SevenNet-l3i5 (machine-learned potential) predicts that monoclinic TiMo3N4 (space group P2/m) has a cell volume per atom of 10 Å³ per atom.
PBEsol gives orthorhombic LiYAgP2 (space group Pmmm) ([010] axis strained uniaxially by +1%) a cell volume per atom of 17 Å³ per atom.
MACE-MPA-0 (machine-learned potential) gives monoclinic ordered Ge0.25Si0.75O2 (space group C2/m) a cell volume per atom of 8 Å³ per atom.
PBE gives rhombohedral Lu2Mn5Zn12 (space group R-3m) a cell volume per atom of 16 Å³ per atom.
PBEsol gives orthorhombic ordered CoNiAs1.5P0.5 (space group Pmm2) (P = 15 GPa) a cell volume per atom of 12 Å³ per atom.
PET-OMat-S (machine-learned potential) gives orthorhombic Ca2FeNbO6 (space group Amm2) a cell volume per atom of 13 Å³ per atom.
PBE gives cubic ZnMn2Te4 (space group Fd-3m) a cell volume per atom of 27 Å³ per atom.
PBE gives AgInCuSn (space group Pm) a cell volume per atom of 21 Å³ per atom.
PBE predicts that Sb3O7F (space group Cmmm) (+2% biaxial strain in the (010) plane) has a cell volume per atom of 13 Å³ per atom.
PBE predicts that PbB2GeO6 (space group R-3) has a cell volume per atom of 12 Å³ per atom.
SevenNet-l3i5 (machine-learned potential) predicts that VWN2 (space group Pmm2) (+1.6% biaxial strain in the (001) plane) has a cell volume per atom of 10 Å³ per atom.
PBEsol gives tetragonal CrFe4B2Si (space group I4/mcm) (P = 10 GPa) a cell volume per atom of 9 Å³ per atom.